{"formula": "antiperovskite Co3InN", "xc": "r2SCAN+SOC", "density of states within about 0.2 eV of the Fermi energy [states/eV per atom]": 0.341, "maximum spin magnetic moment on a single atom [μB]": 1.103, "largest single-atom μ_orb (magnitude) [μB]": 0.036}
{"formula": "In4GeS3", "sg": "I4/mmm", "case": "uniaxial strain ∥ [100]: -1%", "xc": "r²SCAN", "density of states within about 0.2 eV of the Fermi energy [states/eV per atom]": 0.249, "elastic strain energy [meV atom⁻¹]": 0.526, "uniaxial stress σ (positive in tension) [GPa]": -0.879}
{"formula": "VNb2C2", "sg": "R-3m", "xc": "r²SCAN", "density of states within about 0.2 eV of the Fermi energy [states/eV per atom]": 0.408, "isotropically averaged Drude plasma energy [eV]": 4.852, "unscreened plasma energy in the basal plane [eV]": 4.687, "intraband plasma energy for polarisation parallel to the c axis [eV]": 5.167, "product of resistivity and electron mean free path, averaged over directions [10⁻¹⁶ Ω m²]": 12.57, "in-plane ρλ product [10⁻¹⁶ Ω m²]": 13.32}
{"formula": "Li3Zn", "sg": "P4/mmm", "xc": "r2SCAN+SOC", "density of states within about 0.2 eV of the Fermi energy [states/eV per atom]": 0.403}
{"formula": "ScZr3Sn2", "sg": "P-4m2", "xc": "HSE03", "density of states within about 0.2 eV of the Fermi energy [states/eV per atom]": 0.749}
{"formula": "Ti2WPt", "sg": "Fm-3m", "xc": "r2SCAN+rVV10", "remark": "doubtful", "density of states within about 0.2 eV of the Fermi energy [states/eV per atom]": 0.235}
{"formula": "Nb2Mn3Si", "sg": "R-3m", "xc": "LDA", "density of states within about 0.2 eV of the Fermi energy [states/eV per atom]": 1.167, "spin polarization around the Fermi energy [%]": 46.47, "maximum spin magnetic moment on a single atom [μB]": 0.920}
{"formula": "Mo3Cu", "sg": "Pm-3n", "xc": "LDA", "density of states within about 0.2 eV of the Fermi energy [states/eV per atom]": 0.769}
{"formula": "AsTe3", "sg": "P4/mmm", "xc": "N12-SX", "density of states within about 0.2 eV of the Fermi energy [states/eV per atom]": 0.440, "mean magnitude of the group velocity on the Fermi surface [10⁵ m/s]": 15.01}
{"formula": "Hf5C2Ge2Sn", "sg": "R3m", "xc": "LDA", "density of states within about 0.2 eV of the Fermi energy [states/eV per atom]": 0.538}
{"formula": "Mo5Ru", "sg": "P4/mmm", "xc": "HSE03", "density of states within about 0.2 eV of the Fermi energy [states/eV per atom]": 0.821}
{"formula": "Zr5VAu2", "sg": "P-4m2", "xc": "PBEsol", "remark": "not the ground state", "density of states within about 0.2 eV of the Fermi energy [states/eV per atom]": 0.887, "spin polarization around the Fermi energy [%]": -8.36, "maximum spin magnetic moment on a single atom [μB]": 0.753}